Simulation summary

[DD-RSH-CAM] Zn4SeS3 [P-43m], Pb on Zn's site, an ordered alloy: distance from the Pb atom to its nearest neighbour, S (charge +2) = 2.49 Å, displacement of the Pb atom from the lattice site (charge +2) = 0.07 Å, distance from the Pb atom to its nearest neighbour, S (charge +1) = 2.62 Å, displacement of the Pb atom from the lattice site (charge +1) = 0.03 Å, distance from the Pb atom to its nearest neighbour, S (charge 0) = 2.72 Å, displacement of the Pb atom from the lattice site (charge 0) = 0.34 Å